Relaxed structures from a DFT study of interstitial O near the interface of amorphous Al2O3 on amorphous InGaZnO4

They can include metastable forms and reference structures, such as a clean host or a free molecule. Learned potentials proposed many of the starting structures, and made any amorphous part.

A periodic cell (Al52Ga20In20O159Zn20, charge -1, net moment 1 μB), relaxed in r2SCAN:
271
Lattice="11 0 0 0 11 0 0 0 25.6374" pbc="T T T"
O 7.585 9.502 0.242
O 0.279 9.927 0.237
Ga 8.285 3.758 0.345
In 2.573 3.966 0.498
Zn 6.903 0.248 0.675
Zn 3.538 0.541 0.679
O 5.721 7.227 0.684
Ga 5.7 5.335 1.102
O 8.978 5.327 1.116
In 3.587 7.541 1.071
O 1.394 7.72 1.119
In 9.414 9.094 1.082
O 5.873 3.223 1.202
In 10.953 6.143 1.152
O 3.844 5.414 1.311
O 3.086 2.21 1.634
O 9.076 2.662 1.634
Zn 10.982 2.889 1.634
O 3.356 9.806 1.588
O 0.409 0.969 1.739
Zn 1.479 9.643 1.832
O 0.938 4.471 2.167
O 5.818 0.282 2.344
O 9.677 7.532 2.546
Ga 5.843 2.1 2.596
O 8.844 10.559 2.557
O 6.418 5.564 2.883
Zn 8.475 5.804 2.975
Ga 10.419 0.303 3.133
O 4.347 7.714 3.091
Ga 2.885 2.026 3.434
Zn 8.888 2.844 3.55
O 0.451 9.719 3.502
In 4.337 9.889 3.47
O 1.119 6.718 3.692
O 7.191 2.047 3.858
O 4.635 2.677 3.901
Zn 5.037 4.688 4.01
Ga 1.371 4.871 3.958
Ga 10.787 7.964 3.969
O 2.948 0.354 4.136
In 7.477 10.917 4.248
O 1.661 3.001 4.347
O 9.361 4.54 4.267
Zn 2.934 7.123 4.29
In 6.087 7.339 4.308
O 10.126 1.449 4.539
O 6.09 9.405 4.463
O 3.241 5.183 4.555
O 7.973 6.913 5.042
Zn 1.658 10.176 5.028
O 3.03 8.84 5.141
Ga 5.756 2.401 5.531
O 6.217 4.209 5.548
Zn 0.131 2.915 5.65
O 8.828 10.096 5.651
O 10.715 8.105 5.762
O 0.863 4.891 5.87
O 6.667 0.909 6.031
In 8.307 4.994 5.983
O 5.098 6.814 6.122
In 2.806 4.033 6.357
O 4.154 2.315 6.567
In 9.84 0.525 6.727
Zn 0.343 6.52 6.733
In 8.751 8.238 6.687
O 0.913 10.737 6.734
In 3.962 8.308 6.95
Zn 2.761 0.913 7.082
O 9.731 2.631 7.064
O 1.504 2.522 7.158
O 4.214 10.405 7.324
Zn 5.67 5.394 7.394
O 9.464 6.261 7.385
O 1.832 7.644 7.588
O 7.451 4.457 7.822
O 7.046 8.81 7.837
In 6.433 10.847 7.78
Ga 0.872 9.242 7.855
O 4.004 4.508 8.001
O 8.475 0.42 8.381
Ga 4.399 2.724 8.532
O 10.168 8.917 8.476
In 8.092 2.582 8.556
O 6.072 1.917 8.651
In 0.285 3.08 8.794
Zn 8.575 5.545 9.036
O 3.321 1.186 9.085
O 4.234 8.342 9.07
Ga 3.896 10.237 9.218
O 5.933 6.11 9.282
O 1.979 9.754 9.322
O 10.953 1.093 9.403
O 9.495 3.858 9.646
Zn 2.288 7.606 9.571
In 6.329 8.148 9.692
O 5.664 10.471 9.9
Zn 1.642 0.525 10.042
O 1.74 3.92 9.994
Ga 10.015 7.953 10.079
O 8.351 7.097 10.217
In 9.394 0.207 10.415
O 4.551 3.41 10.375
Ga 4.721 5.278 10.367
O 0.515 6.963 10.374
Zn 6.026 1.425 10.603
O 7.973 1.734 10.663
O 3.221 6.406 10.761
Ga 2.886 3.001 11.2
O 9.81 9.384 11.286
O 2.178 1.377 11.643
In 1.268 5.376 11.595
In 9.222 3.034 11.722
O 3.38 9.346 11.844
O 5.905 8.481 11.909
O 5.45 5.929 12.027
Zn 7.534 6.35 11.982
Ga 4.236 7.519 11.974
O 0.064 3.678 12.219
O 5.167 1.302 12.303
Zn 4.988 10.377 12.318
O 8.096 4.607 12.399
O 10.112 1.051 12.503
O 2.881 4.232 12.537
Ga 0.925 1.232 12.974
Ga 9.816 8.931 13.098
O 8.29 7.81 13.179
Ga 2.279 9.072 13.334
Zn 4.369 4.934 13.452
O 3.279 7.313 13.504
O 0.534 8.245 13.462
O 0.641 5.628 13.626
O 7.786 2.209 13.731
Ga 6.668 8.461 13.746
Ga 5.919 2.085 13.76
O 1.493 10.726 13.873
Al 0.186 3.985 14.019
O 6.214 10.226 13.982
O 5.902 3.895 14.107
Al 7.815 4.087 14.068
O 1.07 2.463 14.28
O 9.508 9.98 14.558
O 9.541 3.815 14.697
Al 0.61 6.95 14.713
In 9.254 1.119 14.814
O 7.499 5.591 15.011
O 5.68 7.682 15.145
O 3.068 9.205 15.111
Al 3.683 7.485 15.325
O 5.301 1.429 15.431
O 4.168 5.662 15.389
Al 1.893 10.422 15.62
Al 6.149 10.886 15.611
O 1.995 6.734 15.747
O 10.144 7.212 15.656
Al 5.881 5.444 15.832
O 3.096 3.344 15.908
O 0.711 4.231 16.018
Al 9.778 8.978 16.04
O 7.788 0.228 16.14
Al 1.437 2.447 16.071
Al 2.483 5.01 16.104
Al 8.539 6.474 16.185
O 2.295 0.93 16.351
O 10.634 1.837 16.375
O 8.128 8.289 16.353
O 0.442 9.633 16.358
Al 9.873 3.578 16.545
Al 4.548 2.629 16.562
O 8.273 2.705 16.718
O 5.466 9.739 16.756
O 5.736 3.963 16.852
Al 6.428 8.173 16.871
O 8.916 5.056 17.201
O 6.641 6.394 17.232
O 3.945 7.654 17.306
Al 7.868 1.157 17.657
Al 7.275 3.786 17.749
O 2.692 10.101 17.815
O 2.494 5.175 17.877
Al 4.181 9.291 17.897
O 4.215 1.782 18.119
O 1.516 2.54 18.075
Al 0.937 9.527 18.084
Al 2.542 0.955 18.273
Al 2.701 6.853 18.323
O 10.272 3.468 18.438
O 6.519 10.963 18.386
O 1.294 7.862 18.511
Al 10.825 1.768 18.621
O 6.848 2.27 18.567
O 10.156 9.069 18.552
O 9.265 0.792 18.675
Al 1.135 4.253 18.667
O 6.54 8.357 18.694
O 0.754 0.178 18.767
O 0.091 5.682 18.965
Al 7.12 6.652 19.032
Al 9.392 5.014 19.133
O 8.873 6.806 19.181
Al 10.613 7.397 19.233
O 7.399 4.736 19.293
Al 5.432 1.762 19.418
Al 9.466 10.31 19.619
O 4.478 9.345 19.699
Al 6.354 9.817 19.818
O 3.417 6.732 19.955
O 2.852 0.701 20.146
O 0.355 1.932 20.43
O 1.885 4.197 20.358
O 5.924 6.391 20.361
O 8.004 9.982 20.453
Al 1.02 0.225 20.648
O 5.819 0.506 20.627
O 5.787 2.961 20.726
Al 4.809 7.742 20.741
O 1.815 9.534 20.778
Al 6.107 4.701 20.878
O 9.648 4.707 20.911
O 10.912 7.441 20.994
Al 3.462 10.214 20.984
Al 2.886 5.477 21.073
O 10.393 10.486 21.07
Al 1.267 2.955 21.471
O 6.141 8.8 21.484
Al 10.94 5.746 21.743
Al 6.586 1.706 21.848
O 4.306 4.708 21.781
Al 1.453 8.093 21.762
O 3.575 8.324 21.991
O 1.708 6.285 22.111
Al 7.588 9.608 22.115
O 8.238 2.383 22.287
Al 8.829 4.215 22.408
O 7.153 4.899 22.37
O 1.055 0.419 22.496
O 2.665 2.496 22.548
O 0.355 3.948 22.602
O 3.897 10.931 22.674
Al 10.597 10.28 22.826
O 6.959 0.109 22.949
Al 4.139 3.384 22.934
O 9.043 9.103 23.003
O 9.746 5.929 23.096
O 5.573 2.348 23.2
Al 2.501 0.863 23.27
O 0.682 8.831 23.276
Al 4.131 8 23.623
O 5.036 6.548 23.654
Al 5.346 10.875 23.717
Al 6.563 5.811 23.767
Al 9.286 7.483 23.759
Al 8.719 1.762 23.895
O 10.021 0.568 24.166
O 9.301 3.556 24.248
O 7.588 7.204 24.219
Al 0.093 3.943 24.316
O 5.354 9.184 24.272
O 4.069 3.506 24.713
O 2.812 8.105 24.756
O 2.163 0.538 24.936
Al 1.025 8.409 25.011
Al 5.694 2.64 25.059
O 6.689 4.65 25.143
O 5.181 0.808 25.242
O 7.496 1.951 25.193
O 0.997 5.158 25.193
O 10.255 7.668 25.247
Al 6.551 8.26 25.206
O 0.59 2.589 25.341
Al 0.458 0.755 25.489

A periodic cell (Al52Ga20In20O159Zn20, charge +1, net moment 1 μB), relaxed in r2SCAN:
271
Lattice="11 0 0 0 11 0 0 0 25.6374" pbc="T T T"
O 7.589 9.486 0.248
Ga 8.276 3.744 0.344
O 0.283 9.923 0.252
In 2.565 3.955 0.524
O 5.684 7.173 0.612
Zn 6.953 0.256 0.712
Zn 3.573 0.542 0.72
Ga 5.694 5.303 1.093
O 8.961 5.324 1.089
In 3.576 7.516 1.099
O 1.395 7.723 1.139
In 9.424 9.093 1.093
O 5.907 3.24 1.197
In 10.948 6.143 1.188
O 3.84 5.388 1.338
O 9.073 2.654 1.632
O 3.36 9.798 1.599
O 3.112 2.214 1.653
Zn 10.974 2.892 1.668
O 0.411 0.972 1.768
Zn 1.483 9.649 1.851
O 0.93 4.468 2.187
O 5.817 0.292 2.347
O 9.666 7.524 2.548
O 8.814 10.585 2.521
Ga 5.818 2.115 2.593
O 6.406 5.573 2.87
Zn 8.452 5.798 2.957
Ga 10.392 0.299 3.136
O 4.337 7.703 3.098
Ga 2.871 2.025 3.449
Zn 8.868 2.851 3.546
O 0.421 9.716 3.503
In 4.312 9.882 3.49
O 1.097 6.712 3.701
O 7.168 2.067 3.855
O 4.618 2.687 3.904
Zn 5.007 4.703 3.989
Ga 1.354 4.867 3.979
Ga 10.768 7.96 3.98
O 2.934 0.355 4.152
In 7.436 10.926 4.219
O 9.352 4.547 4.253
Zn 2.914 7.119 4.296
In 6.072 7.34 4.315
O 1.643 2.997 4.354
O 10.103 1.448 4.539
O 6.064 9.408 4.476
O 3.22 5.182 4.576
O 7.96 6.915 5.029
Zn 1.633 10.178 5.026
O 3.004 8.838 5.142
Ga 5.75 2.418 5.517
O 6.189 4.233 5.535
O 8.804 10.077 5.587
Zn 0.131 2.905 5.651
O 10.701 8.107 5.774
O 0.847 4.879 5.892
O 6.662 0.925 6.022
In 8.288 4.999 5.962
O 5.074 6.815 6.123
In 2.797 4.04 6.38
O 4.153 2.325 6.578
In 9.809 0.514 6.65
Zn 0.311 6.509 6.735
In 8.722 8.238 6.657
O 0.884 10.737 6.729
In 3.925 8.295 6.953
Zn 2.756 0.903 7.083
O 9.736 2.612 7.061
O 1.51 2.508 7.162
O 4.19 10.392 7.343
Zn 5.653 5.377 7.36
O 9.427 6.263 7.383
O 1.803 7.633 7.588
In 6.393 10.83 7.742
O 7.426 4.421 7.793
O 7.022 8.808 7.807
Ga 0.842 9.234 7.833
O 3.995 4.506 8.048
O 8.456 0.398 8.322
In 8.071 2.552 8.51
Ga 4.393 2.697 8.526
O 10.136 8.923 8.466
O 6.057 1.877 8.649
In 0.254 3.055 8.764
Zn 8.519 5.524 9.006
O 3.313 1.166 9.11
O 4.205 8.312 9.078
Ga 3.872 10.206 9.242
O 5.925 6.095 9.259
O 1.946 9.731 9.318
O 10.934 1.101 9.452
O 9.459 3.846 9.622
Zn 2.236 7.589 9.567
In 6.308 8.136 9.65
O 5.657 10.418 9.917
Zn 1.622 0.503 10.037
O 1.705 3.873 9.993
Ga 9.979 7.901 10.021
O 8.303 7.075 10.194
In 9.349 0.133 10.307
Ga 4.662 5.261 10.278
O 4.55 3.383 10.375
O 0.465 6.908 10.358
Zn 6.015 1.396 10.583
O 7.965 1.68 10.639
O 3.169 6.374 10.752
Ga 2.889 2.96 11.164
O 9.736 9.331 11.231
In 9.167 3.037 11.645
In 1.245 5.314 11.56
O 2.176 1.35 11.653
O 3.399 9.345 11.791
Zn 7.451 6.317 11.909
Ga 4.21 7.485 11.949
O 5.394 5.897 11.982
O 5.902 8.435 11.959
O 10.996 3.634 12.242
O 5.192 1.233 12.297
Zn 5.061 10.316 12.261
O 8.079 4.611 12.402
O 10.099 1.014 12.48
O 2.833 4.152 12.539
Ga 0.909 1.251 12.944
Ga 9.803 8.806 12.999
O 8.276 7.699 13.206
O 0.572 8.229 13.33
Ga 2.297 9.123 13.274
Zn 4.354 4.856 13.389
O 3.262 7.37 13.501
O 0.703 5.562 13.626
Ga 5.914 2.043 13.74
O 7.788 2.221 13.743
Ga 6.671 8.415 13.766
O 1.454 10.73 13.857
Al 0.079 3.979 14.013
O 6.253 10.175 14.046
O 5.87 3.847 14.051
Al 7.746 4.094 14.058
O 0.837 2.393 14.364
O 9.515 9.89 14.437
In 9.291 0.983 14.511
Al 0.689 6.966 14.584
O 9.462 3.977 14.765
O 7.426 5.575 15.073
O 3.04 9.231 15.113
O 5.713 7.601 15.236
O 4.092 5.684 15.321
Al 3.622 7.512 15.32
O 5.341 1.438 15.452
O 10.206 7.251 15.477
Al 1.835 10.418 15.594
O 1.956 6.761 15.75
Al 6.215 10.902 15.654
O 3.082 3.36 15.85
Al 5.78 5.664 15.829
Al 9.797 8.975 15.928
Al 8.68 6.483 15.975
O 7.902 0.214 16.103
Al 1.469 2.516 16.059
O 0.66 4.19 16.082
Al 2.472 5.042 16.073
O 2.146 0.94 16.334
O 8.193 8.226 16.335
O 10.146 1.772 16.373
O 0.386 9.673 16.4
Al 4.595 2.719 16.526
Al 9.808 3.661 16.57
O 5.671 4.109 16.838
O 5.541 9.741 16.805
Al 6.518 8.186 16.934
O 8.088 2.992 16.961
O 8.979 5.243 17.205
Al 8.517 1.338 17.308
O 3.936 7.658 17.295
O 6.615 6.36 17.387
Al 7.263 4.393 17.58
O 2.504 5.198 17.849
O 2.704 10.14 17.783
Al 4.179 9.299 17.859
O 4.135 1.926 18.048
O 1.459 2.553 18.054
Al 0.931 9.568 18.126
Al 2.526 0.98 18.184
O 6.761 1.354 18.155
Al 2.709 6.869 18.341
O 10.269 3.495 18.466
Al 1.141 4.307 18.641
O 1.329 7.913 18.552
O 6.074 0.324 18.655
O 6.738 8.463 18.723
O 10.187 9.111 18.688
O 9.354 0.865 18.786
Al 10.896 1.839 18.831
O 0.85 0.222 18.874
O 0.11 5.724 18.952
Al 9.437 5.028 19.23
Al 7.195 6.749 19.152
O 7.466 4.692 19.32
Al 10.658 7.429 19.317
O 8.92 6.811 19.384
Al 4.835 1.549 19.666
O 4.533 9.286 19.667
Al 9.451 10.35 19.702
Al 6.339 9.786 19.922
O 3.191 0.803 20.049
O 3.438 6.725 19.965
O 1.893 4.207 20.339
O 5.934 6.347 20.341
O 0.444 1.932 20.544
O 5.89 2.781 20.5
O 7.945 10.206 20.519
Al 0.987 0.195 20.767
Al 6.133 4.596 20.793
Al 4.827 7.685 20.785
O 1.948 9.66 20.835
O 5.58 0.339 20.873
O 9.761 4.663 20.965
O 0.04 7.452 21.05
Al 3.645 10.272 21.043
Al 2.931 5.454 21.067
O 10.393 10.466 21.145
Al 1.327 3.018 21.535
O 6.231 8.722 21.473
O 4.356 4.566 21.652
Al 6.594 1.643 21.845
Al 0.027 5.76 21.837
Al 1.576 8.14 21.801
O 3.628 8.359 21.999
O 1.823 6.295 22.151
Al 7.606 9.617 22.174
O 8.249 2.336 22.263
O 7.162 4.848 22.301
Al 8.839 4.192 22.412
O 2.708 2.463 22.546
O 1.054 0.429 22.569
O 0.48 4.02 22.671
O 3.875 10.922 22.783
Al 10.607 10.259 22.916
O 6.971 0.093 23.015
Al 4.152 3.385 22.959
O 9.062 9.081 23.02
O 9.758 5.928 23.11
O 5.604 2.386 23.152
O 0.74 8.844 23.301
Al 2.498 0.865 23.354
O 5.022 6.486 23.477
Al 4.146 7.952 23.641
Al 6.558 5.778 23.703
Al 9.276 7.459 23.791
Al 5.352 10.848 23.781
Al 8.724 1.745 23.891
O 10.014 0.55 24.201
O 9.317 3.542 24.204
O 7.568 7.176 24.195
O 5.374 9.139 24.266
Al 0.096 3.957 24.36
O 4.073 3.502 24.718
O 2.829 8.053 24.766
O 2.165 0.554 25.009
Al 5.726 2.663 25.045
Al 1.042 8.393 25.037
O 6.672 4.614 25.081
O 7.513 1.957 25.19
O 0.997 5.172 25.231
Al 6.572 8.238 25.221
O 5.204 0.83 25.256
O 10.26 7.667 25.256
O 0.584 2.592 25.366
Al 0.456 0.758 25.539

A periodic cell (Al52Ga20In20O159Zn20), relaxed in r2SCAN:
271
Lattice="11 0 0 0 11 0 0 0 25.6374" pbc="T T T"
O 7.597 9.453 0.252
O 0.339 9.904 0.302
Ga 8.326 3.878 0.406
In 2.624 3.914 0.499
Zn 6.912 0.229 0.598
Zn 3.656 0.506 0.722
O 5.743 7.124 0.673
Ga 5.716 5.261 1.137
In 3.606 7.476 1.083
O 1.422 7.695 1.144
In 9.446 9.095 1.119
O 5.92 3.216 1.174
O 8.98 5.425 1.187
In 10.992 6.143 1.21
O 3.862 5.356 1.331
O 3.4 9.724 1.544
O 3.137 2.187 1.627
O 9.099 2.694 1.596
Zn 0.006 2.881 1.661
O 0.454 0.982 1.784
Zn 1.541 9.588 1.881
O 5.668 0.296 2.139
O 0.95 4.452 2.189
Ga 5.842 2.064 2.559
O 9.73 7.553 2.586
O 8.901 10.552 2.577
O 6.434 5.512 2.911
Zn 8.509 5.838 3.071
O 4.386 7.672 3.086
Ga 10.481 0.283 3.172
Ga 2.91 1.992 3.423
In 4.417 9.857 3.409
Zn 8.871 2.802 3.526
O 0.511 9.707 3.538
O 1.158 6.694 3.702
O 7.207 1.929 3.785
O 4.66 2.641 3.89
Zn 5.058 4.652 4.046
Ga 1.395 4.839 3.967
Ga 10.849 7.957 4.003
O 3.005 0.298 4.062
O 9.366 4.471 4.284
Zn 2.979 7.086 4.298
In 6.119 7.311 4.303
O 6.213 9.382 4.318
In 7.612 10.893 4.33
O 1.691 2.954 4.352
O 10.114 1.438 4.538
O 3.255 5.144 4.571
O 8.01 6.849 5.02
Zn 1.762 10.153 5.029
O 3.11 8.8 5.143
Ga 5.707 2.326 5.535
Zn 0.091 2.875 5.619
O 6.229 4.115 5.564
O 8.925 10.09 5.741
O 10.749 8.056 5.794
O 0.844 4.832 5.851
O 6.624 0.838 6.007
In 8.314 4.92 6
O 5.134 6.765 6.11
In 2.777 3.956 6.337
O 4.104 2.237 6.553
Zn 0.342 6.446 6.739
In 8.774 8.192 6.694
O 0.988 10.668 6.728
In 9.937 0.482 6.898
In 3.976 8.231 6.971
Zn 2.733 0.843 7.115
O 9.687 2.609 7.071
O 1.46 2.474 7.153
Zn 5.655 5.329 7.388
O 9.464 6.203 7.393
O 4.202 10.328 7.363
O 1.849 7.554 7.585
O 7.433 4.426 7.836
O 7.028 8.743 7.795
Ga 0.892 9.153 7.824
In 6.385 10.779 7.758
O 3.974 4.449 7.98
O 8.398 0.37 8.381
O 10.173 8.87 8.443
In 8.035 2.545 8.544
Ga 4.348 2.672 8.527
O 6.016 1.868 8.604
In 0.233 3.048 8.766
Zn 8.566 5.495 9.043
O 3.293 1.126 9.092
O 4.216 8.254 9.091
O 10.908 0.979 9.183
O 5.908 6.056 9.273
O 1.946 9.685 9.327
Ga 3.86 10.141 9.265
Zn 2.251 7.501 9.569
O 9.469 3.811 9.673
In 6.327 8.093 9.665
O 5.659 10.382 9.884
Zn 1.581 0.495 9.98
O 1.639 3.887 10.026
Ga 9.994 7.898 10.043
O 8.319 7.052 10.202
In 9.348 0.172 10.343
O 4.49 3.379 10.372
Ga 4.692 5.241 10.353
O 0.467 6.876 10.351
Zn 5.985 1.34 10.527
O 7.899 1.725 10.614
O 3.183 6.332 10.774
Ga 2.84 2.998 11.199
O 9.737 9.33 11.21
O 2.095 1.381 11.588
In 1.147 5.291 11.627
In 9.132 2.985 11.722
O 3.402 9.33 11.759
Ga 4.224 7.47 11.941
O 5.907 8.419 11.932
O 5.424 5.872 12.023
Zn 7.516 6.343 11.979
O 10.067 0.957 12.229
O 5.15 1.216 12.224
O 10.994 3.535 12.345
Zn 5.041 10.298 12.284
O 8.143 4.636 12.474
O 2.784 4.181 12.594
Ga 0.795 1.254 12.859
Ga 9.789 8.941 13.016
O 8.288 7.791 13.197
Ga 2.27 9.106 13.236
Zn 4.349 4.87 13.445
O 0.526 8.273 13.358
O 3.25 7.339 13.46
Ga 5.976 1.994 13.623
O 0.325 5.627 13.554
O 7.843 2.179 13.678
Ga 6.666 8.439 13.77
O 1.456 10.751 13.754
O 5.87 3.785 14.035
O 6.268 10.216 13.998
Al 10.94 3.985 14.135
Al 7.697 4.107 14.097
O 0.412 2.18 14.401
O 9.479 10.047 14.457
Al 0.575 6.968 14.589
In 9.356 1.164 14.805
O 9.301 3.787 14.955
O 3.007 9.237 15.044
O 7.398 5.611 15.071
O 5.659 7.684 15.178
O 5.319 1.434 15.293
Al 3.634 7.512 15.272
O 4.147 5.676 15.351
O 10.134 7.299 15.53
Al 1.807 10.446 15.506
O 1.95 6.736 15.623
Al 6.178 10.929 15.613
O 2.992 3.328 15.677
O 0.719 4.261 15.817
Al 9.741 9.026 15.908
Al 2.44 5.013 15.988
Al 5.826 5.606 15.964
Al 1.245 2.513 16.063
Al 8.594 6.509 16.089
O 7.819 0.345 16.184
O 2.044 0.976 16.246
Al 4.496 2.692 16.288
O 8.122 8.316 16.293
O 0.349 9.719 16.32
O 10.363 1.958 16.645
Al 9.513 3.601 16.807
O 5.467 9.798 16.75
O 5.584 4.03 16.877
Al 6.441 8.26 16.88
O 9.065 5.279 17.232
O 3.884 7.699 17.24
O 6.559 6.499 17.353
O 7.902 2.812 17.453
O 4.175 1.769 17.739
O 2.65 10.189 17.676
Al 7.877 1.086 17.782
O 2.444 5.205 17.772
Al 4.114 9.349 17.789
O 1.477 2.627 18.003
Al 0.903 9.633 18.03
Al 2.504 1.037 18.069
Al 6.681 3.781 18.244
Al 2.655 6.881 18.259
O 10.277 3.584 18.541
O 1.329 7.993 18.484
O 6.423 0.53 18.613
Al 10.803 1.837 18.624
O 10.184 9.167 18.628
Al 1.116 4.326 18.666
O 6.7 8.563 18.673
O 0.818 0.258 18.811
O 9.27 0.812 18.793
O 0.16 5.814 18.974
Al 9.424 5.165 19.127
Al 7.184 6.83 19.076
Al 4.981 1.552 19.311
O 8.928 6.95 19.306
Al 10.683 7.516 19.266
O 7.481 4.886 19.363
O 4.493 9.415 19.599
O 5.726 3.176 19.677
Al 6.338 9.992 19.735
Al 9.439 10.331 19.712
O 3.244 0.964 19.836
O 3.412 6.756 19.876
O 1.89 4.226 20.342
O 5.918 6.484 20.324
O 0.412 1.965 20.437
O 7.929 10.153 20.518
Al 0.933 0.257 20.707
Al 4.771 7.818 20.682
O 5.467 0.514 20.797
Al 6.127 4.748 20.769
O 9.779 4.856 20.89
O 2.039 9.811 20.857
Al 3.695 10.563 20.882
Al 2.945 5.487 21.008
O 0.103 7.596 21.003
O 10.401 10.451 21.138
O 8.011 2.034 21.263
O 6.089 8.848 21.447
Al 1.264 3.021 21.495
O 4.396 4.593 21.602
Al 0.054 5.894 21.715
Al 1.659 8.226 21.779
Al 6.513 1.375 21.925
O 3.571 8.191 22.011
O 1.802 6.282 22.104
Al 7.552 9.549 22.122
O 7.221 4.884 22.279
O 8.69 2.556 22.45
Al 8.993 4.423 22.395
O 1.004 0.536 22.54
O 2.694 2.512 22.529
O 0.346 3.972 22.647
O 3.852 10.937 22.714
Al 4.17 3.414 22.906
Al 10.622 10.289 22.905
O 5.69 2.49 23.007
O 9.04 9.109 23.008
O 6.86 10.982 23.008
O 9.801 6.015 23.063
Al 2.482 0.89 23.32
O 0.771 8.9 23.303
O 5.018 6.349 23.612
Al 4.121 7.804 23.626
Al 6.596 5.738 23.718
Al 9.285 7.512 23.793
Al 5.253 10.692 23.771
Al 8.931 1.857 24.109
O 7.581 7.166 24.182
O 10.084 0.538 24.293
O 5.317 9.024 24.301
O 9.396 3.636 24.407
Al 0.188 3.948 24.37
O 4.136 3.476 24.671
O 2.816 7.967 24.757
O 2.227 0.505 24.982
Al 5.783 2.651 24.991
Al 1.061 8.391 25.036
O 5.189 0.827 25.121
O 7.521 1.894 25.148
O 6.753 4.589 25.098
O 1.063 5.169 25.238
Al 6.577 8.188 25.244
O 10.277 7.682 25.253
O 0.688 2.571 25.362
Al 0.55 0.723 25.576
